Calculated properties

At the PBE level, Bi2PbTe4 (I-4m2) shows a heat of formation of -0.1 eV per atom. In the lab, Bi2PbTe4 (R-3m) shows a formation enthalpy of -150 kJ/mol.